With vdW-DF-C09, we obtain for the (010) surface plane of BiSn5Se6 (C2/m, no. 12) (12.4-Å-thick slab) (remark: doubtful: it includes the strain energy of another functional's geometry) a surface energy of 0.56 J/m2.
Calculations on Ir2Fe (P-3m1, no. 164) with vdW-DF-cx yield a density of states within about 0.2 eV of the Fermi level of 1.007 states/eV per atom, a mean Fermi velocity of 4.559 10⁵ m/s, a spin polarisation near the Fermi level of -6.28 % and a largest spin moment on one atom of 2.466 μB.
With EAM (force field), we obtain for W4Ti3 (R-3m, no. 166) (remark: without LO-TO splitting) a highest zone-center phonon of 298 cm-1.
Calculations on the (010) surface plane of Ag2AuPt (C2/m, no. 12) (5.6-Å-thick slab) with PET-MAD-S 1.6 (machine-learned potential) yield a surface energy of 1.34 J/m2.
Calculations on GaNi2Sc2Si (C2/m, no. 12) with HSE yield a density of states within about 0.4 eV of the Fermi level of 0.496 states/eV per atom and an energy of mixing from ScNiGa and ScNiSi in the Imma structure of 9.432 meV/atom.
Calculations on the (10-11) surface plane of Cu8Ag (R-3, no. 148) (15.1-Å-thick slab) with SG4 yield a work function of 4.27 eV.
With DFT-LDA, we obtain for the (100) surface plane of Ga2MgSiN4 (I-42m, no. 121) (11.4-Å-thick slab) an ionization potential of 6.21 eV.
With OFR2, we obtain for Cu2AuTi (Fm-3m, no. 225) (remark: doubtful: the cell and its end members may not have kept one structure) an energy of mixing from AuCu and TiCu in the P4/mmm structure of -151.7 meV/atom.